Simulation summary

PET-OMat-S (machine-learned potential) run on Rh3Cu2Ag2 in I4mm finished: volume = 14.5 Å³ per atom
PET-OMAD-S (machine-learned potential) run on TiNb3S6Se2 in R-3m finished: energy of formation = -1.07 eV per atom
v2-sregTM run on rubidium thallium arsenide Rb2TlAs in Amm2 (remark: doubtful) finished: hole mass (harmonic mean over directions) = 0.645 m_e
PET-OMat-S (machine-learned potential) run on Nb3Ti2Mo2 intermetallic in R-3m finished: elastic constant C44 = 39.26 GPa, Poisson's ratio (Hill average) = 0.422, longitudinal speed of sound in a polycrystal = 5.026 km/s, transverse speed of sound in a polycrystal = 1.849 km/s, elastic Debye temperature = 242.6 K